Simulation summary

TaPt [Pmma] was studied in optB88-vdW, where its density of states within about 0.2 eV of the Fermi level equals 0.843 states/eV per atom and its mean Fermi velocity equals 3.870 10⁵ m/s.
Within r2SCAN+SOC, Ta$_{2}$Nb$_{2}$CN [No. 156] (ε$_{biax}$ = +2% in the (11-20) plane, all other strains zero) is found to have a theoretical band gap of 0.00 eV.
Within WC, CaZrN2 [R-3m] is found to have a theoretical band gap of 0.41 eV.
Na4Zr2Se3S3 [Cm] was studied in PET-OMat-S+D3(BJ) (machine-learned potential), where its shear modulus (Hill average) equals 16.83 GPa, its Young's modulus (Hill average) equals 44.35 GPa, its Poisson's ratio (Hill average) equals 0.317, its longitudinal speed of sound in a polycrystal equals 4.124 km/s, its transverse speed of sound in a polycrystal equals 2.134 km/s and its elastic Debye temperature equals 251.0 K.
Sr2TiPbO6 [Fm-3m] was studied in rSCAN, where its volume equals 13.4 Å³/atom.
ZnGa$_{2}$GeO$_{6}$ [No. 164] was studied in r2SCAN+D3(BJ), where its formation energy equals -1.78 eV/atom.
Within CAM-B3LYP, Cs$_{2}$SrMgBr$_{6}$ [No. 225] is found to have a theoretical band gap of 8.06 eV.
Within MACE-MPA-0+D3(BJ) (machine-learned potential), CaH$_{4}$S$_{2}$Br$_{2}$ [No. 12] is found to have a formation energy of -0.94 eV/atom.
BSi$_{2}$As [No. 122] (+1.5% (001) biaxial strain) was studied in DFT-PBEsol, where its energy relative to the unstrained cell equals 4.705 meV/atom and its mean in-plane stress, positive in tension equals 3.065 GPa.
Within DFT-PBEsol, orthorhombic AlInGa2O4F4 [Amm2, No. 38] is found to have a mean electronic relative permittivity of 3.157 and a long-wavelength refractive index (mean over directions) of 1.777.
Within DFT-r2SCAN, BeZn$_{3}$S$_{4}$ [No. 215] (remark: without LO-TO splitting) is found to have a highest zone-center phonon of 490 cm-1.
rock-salt gallium mononitride was studied in r2SCAN+D3(BJ), where its theoretical smallest direct gap equals 3.260 eV. Experiment gives GaN (hexagonal, P63mc) a band gap of 3.45 eV.
RuBr3 [C2/m] was studied in r2SCAN+rVV10, where its lowest optical phonon at the zone centre (negative if imaginary) equals 66.27 cm⁻¹.
Within DFT (LDA), RbRhO$_{2}$ [No. 166] is found to have a volume of 12.8 Å³/atom.
Within PET-MAD-S 1.6 (machine-learned potential), La4Rh4PbSi3 [I4mm] is found to have an elastic constant C44 of 30.66 GPa, a Poisson's ratio (Hill average) of 0.273, a longitudinal speed of sound in a polycrystal of 3.434 km/s, a transverse speed of sound in a polycrystal of 1.919 km/s and an elastic Debye temperature of 225.1 K.
Within DFT-HSE06, Hf$_{8}$Ga$_{2}$SiGe [No. 89] is found to have a density of states within about 0.4 eV of the Fermi level of 0.527 states/eV per atom and a highest zone-centre vibration of the computed cell of 308.0 cm⁻¹.